Calculations on a HgSb2(110) slab (No. 141) (t_film = 8.2 Å) with HSE12s (remark: doubtful: it includes the strain energy of another functional's geometry) yield a surface energy γ of -0.03 J m-2. With r2SCAN-L, we obtain for a Ni3ZnAl2(110) slab (No. 123) (t_film = 8.1 Å) (remark: doubtful: it includes the strain energy of another functional's geometry) a surface energy γ of 1.56 J m-2. Calculations on a CrTi2ZrN4(11-20) slab (No. 160) (t_film = 7.6 Å) with PBEsol yield a surface energy γ of 2.74 J m-2. Calculations on an Au3Cu(0001) slab (No. 194) (t_film = 11.7 Å) with PBEsol yield a surface energy γ of 1.03 J m-2. Calculations on a Mg2ZrIr3(010) slab (No. 65) (t_film = 6.7 Å) with r2SCAN+SOC yield a surface energy γ of 2.25 J m-2. Calculations on a CdCoOS(101) slab (No. 129) (t_film = 10.2 Å) with LDA (remark: doubtful: it includes the strain energy of another functional's geometry) yield a surface energy γ of 1.20 J m-2. With r2SCAN, we obtain for a Ba3WO6(010) slab (No. 12) (t_film = 9.1 Å) a surface energy γ of 0.92 J m-2. With PBEsol, we obtain for a CaPtAs(11-20) slab (No. 187) (t_film = 4.2 Å) a surface energy γ of 0.91 J m-2. With WC, we obtain for the (11-20) surface of ScSH (P-6m2) (6.9 Å film) a surface energy γ of 1.36 J m-2. Calculations on a Ba5P4(001) slab (No. 64) (t_film = 12.5 Å) with mBEEF (remark: doubtful: it includes the strain energy of another functional's geometry) yield a surface energy γ of 0.39 J m-2. Calculations on the (100) surface of La6CN2 (P-1) (10.7 Å film) with HSE06 (remark: doubtful: it includes the strain energy of another functional's geometry) yield a surface energy γ of 0.72 J m-2. Calculations on a NbRh(100) slab (No. 51) (t_film = 13.6 Å) with r2SCAN yield a surface energy γ of 2.25 J m-2. With r2SCAN, we obtain for the (100) surface of Mg3Pt7 (C2/m) (6.9 Å film) a surface energy γ of 1.53 J m-2. Calculations on a Bi3InTe6(110) slab (No. 36) (t_film = 9.6 Å) with PBEsol+D3(BJ) (remark: doubtful: it includes the strain energy of another functional's geometry) yield a surface energy γ of 0.33 J m-2. With rev-vdW-DF2, we obtain for a TiPd2Sn(100) slab (No. 139) (t_film = 6.4 Å) (remark: doubtful: it includes the strain energy of another functional's geometry) a surface energy γ of 1.56 J m-2. Calculations on the (100) surface of MgZn2S2Se (Imm2) (7.8 Å film) with BEEF-vdW (remark: doubtful: it includes the strain energy of another functional's geometry) yield a surface energy γ of 0.45 J m-2. Calculations on a EuPd3(111) slab (No. 221) (t_film = 4.7 Å) with PET-OMat-S (machine-learned potential) yield a surface energy γ of 0.88 J m-2. Calculations on a Zn4Al3(0001) slab (No. 176) (t_film = 4.6 Å) with HSE06 (remark: doubtful: it includes the strain energy of another functional's geometry) yield a surface energy γ of 0.55 J m-2. With vdW-DF, we obtain for the (001) surface of AuAgSn2 (P21/m) (14.1 Å film) (remark: doubtful: it includes the strain energy of another functional's geometry) a surface energy γ of 0.48 J m-2. With r2SCAN+SOC, we obtain for a Zr2NbBi(110) slab (No. 123) (t_film = 15.5 Å) (remark: doubtful: it includes the strain energy of another functional's geometry) a surface energy γ of 1.28 J m-2. With MACE-MPA-0 (machine-learned potential), we obtain for a Ti3Se(010) slab (No. 63) (t_film = 4.7 Å) a surface energy γ of 1.51 J m-2. Calculations on a BaPtPdAl2(110) slab (No. 67) (t_film = 6.7 Å) with r2SCAN yield a surface energy γ of 0.87 J m-2. Calculations on a Mg6CuZn(100) slab (No. 139) (t_film = 8.8 Å) with HISS (remark: doubtful: it includes the strain energy of another functional's geometry) yield a surface energy γ of 0.80 J m-2. With PBEsol, we obtain for a TiB(100) slab (No. 63) (t_film = 8.1 Å) a surface energy γ of 3.47 J m-2. Calculations on the (010) surface of La2RuFeSi4 (Amm2) (10.5 Å film) with r2SCAN (remark: doubtful) yield a surface energy γ of 1.50 J m-2. With HSE06, we obtain for an Au2SnSb2(0001) slab (No. 166) (t_film = 8.0 Å) (remark: doubtful: it includes the strain energy of another functional's geometry) a surface energy γ of 0.69 J m-2. With HSE06, we obtain for a TiVO4(110) slab (No. 20) (t_film = 4.6 Å) (remark: doubtful: it includes the strain energy of another functional's geometry) a surface energy γ of 0.53 J m-2. With HSE06, we obtain for a TaNb2(001) slab (No. 139) (t_film = 4.9 Å) (remark: doubtful: it includes the strain energy of another functional's geometry) a surface energy γ of 2.37 J m-2. With r2SCAN, we obtain for a MoO2(110) slab (No. 225) (t_film = 8.7 Å) (remark: doubtful: two programs disagree under PBEsol) a surface energy γ of 1.80 J m-2. With vdW-DF-C09, we obtain for a KSrBr3(100) slab (No. 63) (t_film = 8.8 Å) (remark: doubtful: it includes the strain energy of another functional's geometry) a surface energy γ of 0.43 J m-2. With rev-vdW-DF2, we obtain for a Rh3Sn(111) slab (No. 221) (t_film = 9.0 Å) (remark: doubtful: it includes the strain energy of another functional's geometry) a surface energy γ of 1.60 J m-2. Calculations on the (110) surface of WMoAl2 (P4mm) (4.6 Å film) with HSE03+SOC (remark: doubtful: it includes the strain energy of another functional's geometry) yield a surface energy γ of 1.89 J m-2.